Computed values

With RPBE, we obtain for Ba2HfTe4 (I4/mmm) a bulk modulus of 38 GPa.

Experimentally, Sn (I41/amd) has a bulk modulus of 53 GPa. Calculations on hexagonal diamond Sn with DFT (PBEsol) yield a bulk modulus of 43 GPa.

Calculations on monoclinic GeTi3O8 (C2/m, monoclinic) with MACE-MPA-0 (machine-learned potential) yield a bulk modulus of 198 GPa.

With SevenNet-0 (machine-learned potential), we obtain for monoclinic In3Ga2AlN6 (Cm, monoclinic) a bulk modulus of 150 GPa.

With EAM (force field), we obtain for trigonal Co3Cu4Pt (P3m1, trigonal) a bulk modulus of 155 GPa.

Calculations on trigonal CdHgSSe (P3m1, trigonal) with PET-MAD-S 1.6+D3(BJ) (machine-learned potential) yield a bulk modulus of 54 GPa.

Calculations on monoclinic IrPt2NiSi4 (Pm, monoclinic) with MACE-MPA-0 (machine-learned potential) yield a bulk modulus of 190 GPa.

Calculations on monoclinic InGaAlAs3 (Cm, monoclinic) with SevenNet-0 (machine-learned potential) yield a bulk modulus of 53 GPa.

Calculations on Y2ScGaN4 (R-3m) with PET-OMAD-S (machine-learned potential) yield a bulk modulus of 180 GPa.

With SevenNet-0 (machine-learned potential), we obtain for tetragonal SrZrS2F2 (P4mm, tetragonal) a bulk modulus of 100 GPa.

Calculations on tetragonal NaTaO3 (P4/mbm) with DFT (PBEsol) yield a bulk modulus of 145 GPa.

Calculations on cubic TaO2 (Pa-3, cubic) with r2SCAN meta-GGA yield a bulk modulus of 291 GPa.

Calculations on rhombohedral NaAgNb2O6 (R3, rhombohedral) with SevenNet-l3i5 (machine-learned potential) yield a bulk modulus of 105 GPa.

Calculations on trigonal Hg6S3SeTe2 (P3m1, trigonal) with Stillinger-Weber (force field) yield a bulk modulus of 53 GPa.

Experiment gives GaN (hexagonal) a bulk modulus of 210 GPa (derived from measured elastic constants, Brillouin scattering). Calculations on zinc-blende GaN (F-43m, cubic) with LAK yield a bulk modulus of 171 GPa.

With r2SCAN+D3(BJ), we obtain for trigonal In4Se3S (P3m1, trigonal) a bulk modulus of 28 GPa.